Simulation summary

Within rev-vdW-DF2//r2SCAN+rVV10, GeCl₄ on trimethylsilylated α-cristobalite SiO₂(101) (2.4 OSiMe3 and 2.4 OH per nm²) (associative (non-dissociative) adsorption at 0.61 nm⁻²) (remark: not checked against measurements; distant slab atoms move, so it may depend on the cell's size; one of several forms of this termination) is found to have an adsorption energy (negative if bound) of -0.36 eV. Within r2SCAN+rVV10, SiH2(NEt2)2 adsorbed on bare Si(100), with buckled dimers (p(2×2)) (coverage 0.42 per nm², intact) (remark: this method missed its lab check; partly dissociated, with a bond stretched by over 18%; at best metastable, as a reacted form is lower in r2SCAN+rVV10) is found to have an adsorption energy (negative if bound) of -2.66 eV. Within RPA@PBEsol//r2SCAN+rVV10, AlCl3 adsorbed on amorphous HfO2 with 6.7 F per nm² (coverage 0.84 per nm², intact) (remark: not checked against measurements; one small patch, and a learned potential made the glass; counts from the monomer, though the vapour can be largely dimers; the surface is metastable, as it has a lower form) is found to have an adsorption energy (negative if bound) of -2.11 eV. Within rev-vdW-DF2, Mo(321) with adsorbed BHBr₂ (remark: this method missed its lab check) is found to have an adsorption energy E_ads (negative = bound) of -2.86 eV and an energy of formation from HBr(g), BH₃(g) and H₂(g) of -4.42 eV. ZnEt2 adsorbed on bare β-Si3N4(0001) (coverage 0.67 per nm², intact) was studied in HSE06-D3//r2SCAN+rVV10 (remark: not checked against measurements; the surface is metastable, as it has a lower form; at best metastable, as a reacted form is lower in r2SCAN+rVV10), where its adsorption energy (negative if bound) equals -0.75 eV. Within r2SCAN+rVV10, HfCl4 adsorbed on Co(0001), with a full layer of H in fcc hollows (coverage 1.19 per nm², intact) (remark: not checked against measurements) is found to have an adsorption energy (negative if bound) of -0.48 eV. ZrCp(NMe2)3 adsorbed on amorphous Al2O3 with 7.2 OH per nm² (coverage 0.45 per nm², intact) was studied in RPBE-D3//r2SCAN+rVV10 (remark: not checked against measurements; one small patch, and a learned potential made the glass; the surface is metastable, as it has a lower form; at best metastable, as a reacted form is lower in r2SCAN+rVV10; a bond of the surface opens), where its adsorption energy (negative if bound) equals -1.59 eV. Hf(NMe2)4 adsorbed on hydroxylated β-Ga2O3(010), with 5.8 terminal OH and 5.8 bridging OH per nm² (associative (non-dissociative) adsorption at 0.73 nm⁻²) was studied in rev-vdW-DF2//r2SCAN+rVV10 (remark: not checked against measurements; at best metastable, as a reacted form is lower in r2SCAN+rVV10), where its adsorption energy (negative if bound) equals -1.37 eV. TiCl₄ adsorbed on GaN(10-10) carrying a single NH₂ on every top-layer Ga and a single H on every top-layer N (associative (non-dissociative) adsorption at 1.01 nm⁻²) was studied in HSE06-D3//r2SCAN+rVV10 (remark: not checked against measurements), where its adsorption energy (negative if bound) equals -2.11 eV. C₂H₂/H(1 ML, fcc)/Ru(0001) (associative (non-dissociative) adsorption at 0.99 nm⁻²) was studied in rev-vdW-DF2 (remark: not checked against measurements; at best metastable, as a reacted form is lower in r2SCAN+rVV10; a bond of the surface opens), where its adsorption energy (negative if bound) equals -1.46 eV.